Simulation summary

## SnGe in P6$_{3}$mc, (10$\bar{1}$0) slab, 3.7 Å film with H-terminated surfaces
LDA results
conduction band minimum below the vacuum level: 3.72 eV

## Al$_{2}$CTe in R3m, (11$\bar{2}$0) slab, 7.2 Å slab
PBE results
conduction band minimum below the vacuum level: 3.86 eV

## beta-Ga$_{2}$O$_{3}$ in C2/m, (001) slab, 11.4 Å slab
PBE results
conduction band minimum below the vacuum level: 5.75 eV
observed: Ga2O3 (C2/m): electron affinity = 4 eV

## polar orthorhombic ZrO$_{2}$, (100) slab, 10.5 Å slab
RPBE results
conduction band minimum below the vacuum level: 3.47 eV
observed: ZrO2 (phase not stated): electron affinity = 2.4 eV

## 2H beta-GaSe, two-dimensional crystal, number of layers: 2
HSE06@PBE results
conduction band minimum below the vacuum level: 3.60 eV
observed: GaSe (phase not stated): electron affinity = 3.35 eV

## BiSbSe$_{2}$I$_{2}$ in P2$_{1}$/m, two-dimensional crystal, number of layers: 2
HSEsol results
conduction band minimum below the vacuum level: 4.31 eV

## zinc-blende BP, (110) slab, 20.9 Å slab
vdW-DF-C09 results
conduction band minimum below the vacuum level: 5.06 eV

## InGaZnO$_{4}$ in R3m, (11$\bar{2}$0) slab, 8.4 Å slab
HSE06+D3(BJ)-ATM results
conduction band minimum below the vacuum level: 4.22 eV

## BiSbSeTe2, neutral Te vacancy (next to 2 Bi and 1 Sb) in a sheet, 20-atom cell
PBEsol results
conduction band minimum below the vacuum level: 4.29 eV

## w-BN, (10$\bar{1}$0) slab, 4.4 Å slab
r2SCAN results
conduction band minimum below the vacuum level: 0.90 eV
observed: BN (cubic, F-43m): electron affinity = -0.3 eV

## MgZnSSe in P3m1, (11-20) surface, 16.1 Å film
PBE results
conduction band minimum below the vacuum level: 3.80 eV

## MnCrAl$_{2}$O$_{4}$Cl$_{4}$ in Fmm2, two-dimensional crystal, number of layers: 2
HSE06 results
remark: doubtful
conduction band minimum below the vacuum level: 6.11 eV

## Bi$_{2}$Br$_{3}$I$_{3}$ in Cm, two-dimensional crystal, number of layers: 2
PBE+D3(BJ) results
remark: doubtful
conduction band minimum below the vacuum level: 3.99 eV

## CdI2-type MgCl$_{2}$, two-dimensional crystal, number of layers: 4
PBE+D3 results
conduction band minimum below the vacuum level: 2.37 eV

## In2SeS in P63mc, sheet, 2 layers
PBE+D3(BJ) results
remark: doubtful
conduction band minimum below the vacuum level: 4.87 eV

## ZrOS in P3m1, two-dimensional crystal, number of layers: 2
rev-vdW-DF2 results
remark: doubtful
conduction band minimum below the vacuum level: 3.22 eV

## Ge5Si in P3m1, (11-20) surface, 4.0 Å film, hydrogen-capped
PBEsol results
conduction band minimum below the vacuum level: 3.12 eV

## orthorhombic PdS2 in Pbca, (010) surface, 5.6 Å film
PBE results
conduction band minimum below the vacuum level: 4.81 eV

## Ga2TeSe in P3m1, sheet, 1 layer
PBE+D3 results
remark: doubtful
conduction band minimum below the vacuum level: 4.17 eV

## SnGeBi$_{4}$Se$_{4}$Te$_{4}$, two-dimensional crystal
PBE+D3(BJ) results
remark: doubtful
conduction band minimum below the vacuum level: 4.70 eV

## LaYO$_{3}$ in P3m1, (11$\bar{2}$0) slab, 7.6 Å slab
HSE06@PBE results
conduction band minimum below the vacuum level: 1.07 eV

## BiSbTe$_{3}$ in R3m, two-dimensional crystal, number of layers: 3
PBE+D3(BJ) results
remark: doubtful
conduction band minimum below the vacuum level: 4.43 eV

## PbSb2O6-type CaSb2O6 in P-31m, (11-20) surface, 10.5 Å film
HSE06@PBE results
conduction band minimum below the vacuum level: 4.99 eV

## In$_{2}$NAs in R3m, (11$\bar{2}$0) slab, 5.8 Å slab
WC results
conduction band minimum below the vacuum level: 4.49 eV

## zinc-blende GaP, (110) slab, 17.3 Å slab
PBEsol results
conduction band minimum below the vacuum level: 4.34 eV
observed: electron affinity = 3.45 eV (single crystal, (110) face, cleaved surface, approximate preliminary value, photoemission)

## NaAlSi, (100) slab, roughly 8 angstroms thick
PBE+D3(BJ) results
conduction band minimum below the vacuum level: 3.22 eV

## K2PtCl6-type Rb$_{2}$TiCl$_{6}$, (111) slab, 11.4 Å slab
LDA results
conduction band minimum below the vacuum level: 4.74 eV

## Mg$_{2}$Ti$_{3}$O$_{8}$ in C2/m, (100) slab, 14.6 Å slab
PBE+U results
conduction band minimum below the vacuum level: 2.73 eV

## B1 PbS, (001) slab, 11.8 Å slab
PBE results
conduction band minimum below the vacuum level: 3.08 eV
observed: PbS (Fm-3m): electron affinity = 4.6 eV (300 K)

## KRbAu$_{2}$ in Fm$\bar{3}$m, (110) slab, 5.8 Å slab
r²SCAN+rVV10 results
conduction band minimum below the vacuum level: 2.28 eV

## MoSeTe in P6$_{3}$mc, two-dimensional crystal, thickness 1 layer
HSE06@PBE results
remark: doubtful
conduction band minimum below the vacuum level: 3.06 eV

## ScInN$_{2}$ in P3m1, (11$\bar{2}$0) slab, 8.9 Å slab
r²SCAN+D3(BJ)-ATM results
conduction band minimum below the vacuum level: 3.17 eV